Calculated properties

aqueous Si(GeH3)(OH)2-GeH3 + H2F3⁻ reaction (Si–Ge cleavage, SiGe cluster model), 3 additional explicit water molecules, 1 M etchant, associative mechanism | LC-ωPBE-D3(BJ)/SMD//B3LYP-D4 (remark: this method missed its lab check) | relative Gibbs energy of IM3 at 25 °C (bond broken, new group bound to the center, separated reactants = 0) 45.5 kJ/mol | G(TS4) − G(separated reactants) at 25 °C (TS4 involving 5 H transfers) 46.5 kJ/mol | relative free energy of the product complex (PC) at 25 °C, with the sum of the isolated reactants set to zero -84.6 kJ/mol
gaseous Ge(OH)(dmap), name: (1-dimethylamino-2-propoxo)(hydroxo)germanium | ωB97M-V//ωB97X-D3(BJ) | proportion of O 2p character in the vertically ionised molecular orbital 29 % | proportion of Ge 4p character in the vertically ionised molecular orbital 29 % | proportion of Ge 4s character in the vertically ionised molecular orbital 27 % | proportion of C 2p character in the vertically ionised molecular orbital 5 % | proportion of N 2p character in the vertically ionised molecular orbital 4 % | √⟨r²⟩ of the orbital emptied upon vertical ionization 1.9 angstrom
tetragonal PbTiO3(001) thin film (space group P4mm) with platinum (001) top and bottom electrodes shorted together, 17 cation planes thick, ending in TiO2, fcc Pt strained to fit the film, abrupt single-domain model, with Nb in place of all the outermost cations at its top interface, polarized away from the top interface, planes counted from the interface that the polarization points away from | r²SCAN+rVV10 (remark: not checked against measurements) | LDOS at E_F (cation plane 13) 0.00038 per eV per cation | LDOS at E_F (cation plane 14) 0.00092 per eV per cation | LDOS at E_F (cation plane 15) 0.022 per eV per cation | LDOS at E_F (cation plane 16) 0.033 per eV per cation | LDOS at E_F (cation plane 17) 0.28 per eV per cation
otherwise hydrogen-terminated silicon (001)-(2×1) with one carbon atom in the nearest equivalent top site not bonded to the reaction site, reaction Ge2H6(g) → GeH3* + GeH3* (dissociative adsorption) at the two atoms of one dimer (bare Si and bare Si), lateral cell area of 2.36 nm² | rev-vdW-DF2//r²SCAN+rVV10 (remark: not checked against measurements; other bonds change too; the product isn't quite the equation's) | energy of reaction, from isolated reactants to product -1.39 eV